Computed values

- TaRhAl<sub>2</sub> intermetallic (P4/mmm), tungsten dopant on a tantalum site, 1 in 8: DFT (r2SCAN) substitution energy 0.87 eV
- M'-TaLuO<sub>4</sub> (P2/c), neutral interstitial oxygen, 24-atom cell: HSE06@PBE computed largest gap near E<sub>F</sub> 5.942 eV, computed E<sub>gap</sub> (HOMO-LUMO) 5.942 eV
- LaFe intermetallic (R-3m): DFT (PBEsol) B<sub>0</sub> 29 GPa
- TaRuPt<sub>2</sub> intermetallic (P4/mmm), molybdenum dopant on a tantalum site, 1 in 8: r²SCAN+rVV10+SOC substitution energy 2.04 eV
- Sr<sub>2</sub>FeTaO<sub>6</sub> (strontium iron tantalum oxide), (010) slab, about 11 Å thick: hybrid DFT (HSE06) (remark: not the ground state) computed band gap 2.75 eV
- TlBa<sub>2</sub>PCl<sub>2</sub> (P-6m2), (11-20) slab, 6.6 Å film: DFT (PBEsol) computed band gap 0.17 eV
- ZrSiO4 (I41/amd), Ge substituting for Si, 1 in 6: hybrid DFT (HSE06) substitution energy 3.93 eV
- CaNi<sub>4</sub>Si<sub>2</sub> (calcium nickel silicide) (P4<sub>2</sub>/mnm), (001) slab, 5.4 Å film: DFT (PBEsol) density of states N(E) averaged over approximately E<sub>F</sub> ± 0.2 eV 0.526 states/eV per atom